Crystal; Symmetry; Case; Method; Remark; Result; expt.
wurtzite AlSb; -; +2.4% (0001) biaxial strain, out-of-plane dimension fixed; PBEsol; doubtful; "average high-frequency dielectric constant 12.25; orientationally averaged refractive index in the long-wavelength limit 3.500"; unstrained AlSb (cubic, F-43m): electronic permittivity 10.2, refractive index 3.2 (at 5000 nm)
zinc-blende ZnS; F-43m; +2.4% biaxial strain in the (001) plane, other dimensions held; PBE; -; "average high-frequency dielectric constant 5.983; orientationally averaged refractive index in the long-wavelength limit 2.446"; "unstrained ZnS (cubic, F-43m): refractive index 2.3 (at 1060 nm, 298 K); unstrained ZnS (zinc blende, F-43m): electronic permittivity 5.1"
BCT-ZnO; -; +0.5% biaxial strain parallel to (001); PBE; doubtful; "average high-frequency dielectric constant 5.234; orientationally averaged refractive index in the long-wavelength limit 2.288"; unstrained ZnO (P63mc): electronic permittivity 3.7, refractive index 2.1 (at 525 nm, approximate, for 500-550 nm)
w-AlN; -; +1.6% (10-10) biaxial strain, out-of-plane dimension fixed; LDA; -; average high-frequency dielectric constant 4.596; unstrained AlN (P63mc): electronic permittivity 4.6
Na3AgO; Pm-3m; -; PBEsol; doubtful; "average high-frequency dielectric constant 8.307; orientationally averaged refractive index in the long-wavelength limit 2.882"; -
Be2Cd2SeTe3; R3m; -; PBE; doubtful; "average high-frequency dielectric constant 7.946; orientationally averaged refractive index in the long-wavelength limit 2.819"; -
zinc-blende MgSe; -; -; LDA; -; "average high-frequency dielectric constant 4.817; orientationally averaged refractive index in the long-wavelength limit 2.195; Δn (n_e − n_o) 0.000"; "MgSe (phase not stated): refractive index 2.42 (at 589 nm); MgSe (rock-salt, Fm-3m): electronic permittivity 5.95"
CdZnTe2; P-4m2; +1.6% [001] uniaxial strain; PBE; doubtful; "average high-frequency dielectric constant 9.747; orientationally averaged refractive index in the long-wavelength limit 3.122"; -
SrMgCl4; Cmc21; -; r2SCAN+D4; -; "average high-frequency dielectric constant 2.781; orientationally averaged refractive index in the long-wavelength limit 1.668"; -
RbAu; Pm-3m; +1.5% biaxial strain in the (001) plane; PBE; -; average high-frequency dielectric constant 5.164; -
Cs2BrI; P4/mmm; -1.5% (001) biaxial strain, out-of-plane dimension fixed; LDA; -; average high-frequency dielectric constant 3.237; -
rock-salt CsBr; Fm-3m; at 1 GPa; PBEsol; -; average high-frequency dielectric constant 2.768; CsBr (Pm-3m) at ambient pressure: electronic permittivity 2.78